formula & space group & case & theory & remark & result & measured \\
\hline
Ru$_5$Ir (10-10) & P-62m & t$_{film}$ = 8.1 Å & r²SCAN & - & work function 4.4 eV & - \\
LiLuSTe (11-20) & P3m1 & t$_{film}$ = 8.2 Å & PET-OMAD-S+D3(BJ) (machine-learned potential) & - & surface energy 0.8 J/m² & - \\
MnFeCo$_2$As$_2$ & Pmc2$_1$ & - & PBEsol & - & net moment 0.9 μB per atom & - \\
Y5Ge3 & P63/mcm & Sc substituting for Ge, 16.7% Sc & r²SCAN & doubtful: the cells may differ in a second way, such as a distortion that only some of them made, so their differences needn't come from the stated change & mean distance from the doped site to its 11 nearest neighbours 3.332 Å & - \\
Sr2MgGa3Sn4 & C222 & neutral Ga vacancy (5-fold site), 30-atom cell, from the pure elements & HSE06 & doubtful: it includes the strain energy of another functional's geometry & defect formation energy 0.2 eV & - \\
YTiIr2Al & I-4m2 & - & PBEsol & - & volume 18 Å³ per atom & - \\
Co$_3$Ni$_2$Ag & P-6m2 & - & PBEsol & - & transverse speed of sound in a polycrystal 2.850 km/s; elastic Debye temperature 420.9 K & - \\
Ti$_6$Nb$_3$FeCo$_2$ & Cmmm & - & PET-OMat-S (machine-learned potential) & - & bulk modulus 147 GPa & - \\
Na2BiInSe4 & P2/m & neutral Bi-on-Na antisite (site 1 of 2), 32-atom cell & HSE06 & - & computed widest gap near the Fermi level 0.984 eV & - \\
Ba2SrCaO4 & P4/mmm & - & SevenNet-0 (machine-learned potential) & - & bulk modulus 76 GPa & - \\
ScNi$_4$Au & F-43m & - & r²SCAN & - & volume 13 Å³ per atom & - \\
Mg5CdHg2Se8 & Cm & - & PET-OMAD-S (machine-learned potential) & - & volume 27 Å³ per atom & - \\
HfTiMo$_2$N$_2$ & Imma & - & HSE06 & - & computed band gap 0.0 eV & - \\
Ti2Ni2GaBi & I-42d & - & HSE06 & - & computed band gap 0.7 eV & - \\
Zr$_2$FeSi$_2$ & C2/m & neutral interstitial carbon (C$_\text{i}$), 30-site supercell & EV93 & - & density of states within about 0.4 eV of the Fermi level 0.593 states/eV per atom & - \\
HfZrTaS$_6$ & P312 & neutral interstitial oxygen (O$_\text{i}$), 27-site supercell & HSE06+D3(BJ) & - & density of states within about 0.4 eV of the Fermi level 0.262 states/eV per atom & - \\
Ba2FeBiO6 & Fm-3m & (110) surface, 8.7 Å film & r²SCAN & not the ground state & mean distance to the nearest neighbour 2.092 Å; distance between the film's outermost nuclei 8.222 Å; shortest distance between two atoms 1.678 Å & - \\
ScAlGe (100) & C2/m & t$_{film}$ = 16.4 Å & HSE06 & doubtful: it includes the strain energy of another functional's geometry & surface energy 1.0 J/m² & - \\
BiSbSi$_2$O$_7$ & C2 & - & SevenNet-0+D3(BJ) (machine-learned potential) & - & highest zone-centre vibration of the computed cell 1012 cm⁻¹ & - \\
1T-PdSe2 & P-3m1 & sheet, 1 layer & rVV10 & - & electron affinity 5.0 eV & PdSe2 (Pbca): electron affinity = 4.35 eV (nanostructure, 10.5 nm thick nanosheet) \\
B19 WIr (110) & Pmma & t$_{film}$ = 5.9 Å & r²SCAN & - & work function 4.6 eV & - \\
MnRhSb & F-43m & (110) surface, 4.2 Å film & r²SCAN & - & net moment 1.4 μB per atom & - \\
Ti$_5$C$_3$P$_2$ & R-3m & neutral interstitial hydrogen (H$_\text{i}$), 40-site supercell & LDA & - & density of states within about 0.4 eV of the Fermi level 0.396 states/eV per atom & - \\
Y$_3$AlSe$_2$ (001) & Immm & t$_{film}$ = 6.3 Å & LDA & - & work function 3.3 eV & - \\